Crystal & Space group & System & Theory & Remark & Result \\
\hline
PtPd$_2$Ag$_3$ & P-3m1, no. 164 & neutral antisite Ag on the Pt sublattice, periodic cell with 36 atoms & optB86b-vdW & - & density of states within about 0.4 eV of the Fermi level 0.625 states/eV per atom \\
Sc$_4$Nb$_4$BiAs$_3$ & Amm2, no. 38 & - & GGA-PBEsol & - & volume 18.9 Å³ per atom \\
Zr$_7$NbNi & Fmm2, no. 42 & - & r2SCAN meta-GGA & - & density 6.996 g/cm³; mean distance to the nearest neighbour 2.854 Å; lattice constant a 3.277 Å; lattice constant b 14.76 Å; lattice constant c 15.51 Å; mean distance from Zr to its 12 nearest neighbours 3.151 Å \\
germanium disulfide & Fdd2, no. 43 & In-for-Ge substitution (site 1 of 2), on 1 of 12 sublattice sites & r2SCAN meta-GGA & - & net spin moment of the cell 1 μB; largest spin moment on one atom 0.099 μB \\
VNi$_7$ & Fm-3m, no. 225 & - & r2SCAN meta-GGA & doubtful & lattice constant a 7.000 Å \\
Pb$_3$SnS$_4$ & R-3m, no. 166 & neutral Sn self-interstitial, periodic cell with 32 atoms & r2SCAN meta-GGA & doubtful & net spin moment of the cell 0.222 μB; largest spin moment on one atom 0.023 μB \\
Pt4CuAl3 & Fmmm & (100) surface, 5.9 Å film & GGA-PBEsol & - & surface energy 1.95 J/m² \\
PbSn$_3$Te$_4$ & Cmmm, no. 65 & neutral antisite Te on the Sn sublattice (site 1 of 2), periodic cell with 32 atoms & r2SCAN meta-GGA & - & mean outward shift of the defect site's first shell of neighbours 0.040 Å; largest shift of a host atom 0.274 Å \\